Formula  Space group  System  Method  Remark  Result  experimental value
Cr₃Ir  Pm3̄n  -  PBEsol  -  calculated band gap 0.0 eV  band gap = 0 eV (a metal, no gap)
TiNbZn₆  P4/mmm  -  PBEsol  without LO-TO splitting  top optical phonon 267 cm⁻¹  -
Tl₃IBr₂  Immm  -  LDA (VWN)  -  calculated band gap 1.9 eV  -
Mg₂InPN₄  Pmn2₁  -  r²SCAN  without LO-TO splitting  top optical phonon 910 cm⁻¹  -
Nb₂WB₆  R3̄m  -  HISS  doubtful: the cell and its end members may not have kept one structure  energy of mixing from NbB2 and WB2 in the P6/mmm structure -4.066 meV/atom  -
Ba₄Li₃AgP₄  Imm2  -  PBEsol  doubtful  static permittivity 28  -
SrZrN₂  R3̄m  (0001) in-plane biaxial strain of +1.2%  HSE06  -  strain normal to the (0001) plane -0.475 %  -
MgAgIn  F-43m  -  r²SCAN  -  density 5.993 g/cm³; mean distance to the nearest neighbour 2.812 Å; lattice constant a 6.493 Å; mean distance from the Ag site to its 8 nearest neighbours 2.812 Å  -
LiNbO3-type ZnTiO₃  -  uniaxial [11̄00] strain of +1.6%  HSE06+BSE  -  binding energy of the lowest direct exciton 0.433 eV; refractive index at 589 nm with excitons 2.446  -
cubic Ba₂BiTaO₆  -  -  r²SCAN-L  -  volume 16 Å³ per atom  -
InAl  P2₁/m  cell parameters taken from InSn  HSE06  -  calculated band gap 0.0 eV  -
NaAgF₂  R3̄m  -  mTASK  -  calculated band gap 3.4 eV  -
Ca₂Au₂PSb  P3m1  at 3 GPa  r²SCAN  -  calculated band gap 0.0 eV  -
Al2SiS  I-42d  -  r²SCAN  -  hole mass (harmonic mean over directions) 0.597 m_e  -
TiSnPtSe₆  Cm  -  MACE-MPA-0+D3(BJ) (machine-learned potential)  -  bulk modulus 38 GPa  -
BaYTe₂F  P4/mmm  -  PET-MAD-S 1.6+D3(BJ) (machine-learned potential)  -  energy of formation -2.6 eV per atom  -